1. Ru diffusion along the Σ3 (111)[1-10] symmetric tilt grain boundary in fcc Cu: RPBE (remark: the same calculation in r2SCAN missed its lab check) segregation energy relative to the most stable site in bulk Cu (negative = favourable) 0.01 eV
2. Ge diffusion along the coincidence interface between Cu (111) and the Ta-terminated (0001) face of WC-type TaN, domain-matched at 4:3 surface unit cells, 30° twist, TaN carrying strains of -0.6% and -0.6%: RPBE (remark: the same calculation in r2SCAN missed its lab check; an idealized interface) segregation energy relative to the most stable site in bulk Cu (negative = favourable) -0.40 eV